{"formula": "Ba3Au", "sg": "P3112, #151", "xc": "r2SCAN meta-GGA", "energy of formation [eV per atom]": -0.43}
{"formula": "KBiF4", "sg": "P21, #4", "xc": "PBE0", "energy of formation [eV per atom]": -2.64}
{"formula": "Nb5Ir13Pd2", "sg": "P4/mmm, #123", "xc": "r2SCAN meta-GGA", "energy of formation [eV per atom]": -0.62}
{"formula": "AgAuF9", "sg": "Cm, #8", "xc": "DFT (PBE)", "energy of formation [eV per atom]": -0.81}
{"formula": "SrAuP", "sg": "P63/mmc, #194", "xc": "HSEsol", "energy of formation [eV per atom]": -1.00}
{"formula": "PbSnF4", "sg": "P4/mmm, #123", "xc": "r2SCAN meta-GGA", "energy of formation [eV per atom]": -2.41}
{"formula": "Rb3BiS3", "sg": "P213, #198", "xc": "HSEsol", "energy of formation [eV per atom]": -1.03}
{"formula": "CoSi(OH)6", "sg": "P1, #1", "xc": "r2SCAN+rVV10", "energy of formation [eV per atom]": -1.47}
{"formula": "HgOs2O6", "sg": "Fd-3m, #227", "xc": "r2SCAN meta-GGA", "energy of formation [eV per atom]": -0.88}
{"formula": "Sr2Cr(BO3)2", "sg": "C2/m, #12", "xc": "r2SCAN+rVV10", "energy of formation [eV per atom]": -2.86}
{"formula": "MnFeGe3", "sg": "P3m1, #156", "xc": "DFT (PBE)", "energy of formation [eV per atom]": 0.03}
{"formula": "BaB2O3F2", "sg": "R32", "xc": "DFT (PBE)", "energy of formation [eV per atom]": -2.84}
{"formula": "LaTeI", "sg": "R-3m, #166", "xc": "r2SCAN+D4", "energy of formation [eV per atom]": -1.73}
{"formula": "TmPtAl", "sg": "P-62m, #189", "xc": "DFT (PBE)", "energy of formation [eV per atom]": -1.15}
{"formula": "BaSrTiTcO6", "sg": "F-43m, #216", "xc": "r2SCAN meta-GGA", "energy of formation [eV per atom]": -2.92}
{"formula": "TaBS4", "sg": "I41/amd", "xc": "rev-vdW-DF2", "energy of formation [eV per atom]": -0.65}
{"formula": "RbAlF4", "sg": "P6222, #180", "xc": "DFT (PBE)", "energy of formation [eV per atom]": -3.30}
{"formula": "AgMnTeO6", "sg": "C2, #5", "xc": "DFT (PBE)", "energy of formation [eV per atom]": -0.97}
{"formula": "GdAuCd", "sg": "P-62m", "xc": "r2SCAN meta-GGA", "energy of formation [eV per atom]": -0.69}
{"formula": "Ba2AgO3Br", "sg": "Cmcm, #63", "xc": "r2SCAN meta-GGA", "energy of formation [eV per atom]": -1.88}
{"formula": "NaAgF3", "sg": "Cc, #9", "xc": "HSE06 hybrid DFT", "energy of formation [eV per atom]": -1.84}
{"formula": "RbCr2SbO6", "sg": "Cmcm, #63", "xc": "r2SCAN+U", "energy of formation [eV per atom]": -2.11}
{"formula": "K2HgS2", "sg": "Pbcm", "xc": "r2SCAN meta-GGA", "energy of formation [eV per atom]": -1.01}
{"formula": "Mn2(OH)3Br", "sg": "R-3m", "xc": "DFT (PBE)", "energy of formation [eV per atom]": -1.09}
{"formula": "Li4WO5", "sg": "P-1, #2", "xc": "r2SCAN meta-GGA", "energy of formation [eV per atom]": -2.39}
{"formula": "PbBiO2I", "sg": "Cmcm, #63", "xc": "rev-vdW-DF2", "energy of formation [eV per atom]": -1.20}
{"formula": "Y2CoRuO6", "sg": "P21/c, #14", "xc": "r2SCAN meta-GGA", "energy of formation [eV per atom]": -2.53}
{"formula": "BaMnF6", "sg": "R-3m, #166", "xc": "DFT (PBE)", "energy of formation [eV per atom]": -3.03}
{"formula": "open-framework Si (Si24)", "sg": "Cmcm, #63", "xc": "r2SCAN+rVV10", "energy of formation [eV per atom]": 0.12}
{"formula": "Na2Se", "sg": "P-62m", "xc": "r2SCAN+rVV10", "energy of formation [eV per atom]": -1.23, "measured": "Na2Se (cubic, Fm-3m): formation enthalpy -343 kJ/mol (298 K)"}
{"formula": "CaMgSi", "sg": "Pnma", "xc": "LAK", "energy of formation [eV per atom]": -0.44}
{"formula": "BaZnO2", "sg": "Pnma, #62", "xc": "r2SCANh", "energy of formation [eV per atom]": -2.22}